Computed values

TiVGe (P-62m) | WC (remark: doubtful: it includes the strain energy of another functional's geometry) | energy relative to the P4/nmm phase 105.0 meV atom⁻¹
hexagonal LuSeF (No. 187) | DFT-r2SCAN | energy relative to the P4/nmm phase 2.09 meV atom⁻¹
BaZrN2 (R-3m) | DFT-r2SCAN (remark: doubtful: two programs disagree under PBEsol) | energy relative to the P4/nmm phase 189.4 meV atom⁻¹
WAl (Fd-3m) | optB88-vdW (remark: doubtful: it includes the strain energy of another functional's geometry) | energy relative to the P4/nmm phase 81.03 meV atom⁻¹
wurtzite InBi | DFT-HSE06 (remark: doubtful: it includes the strain energy of another functional's geometry) | energy relative to the P4/nmm phase -26.87 meV atom⁻¹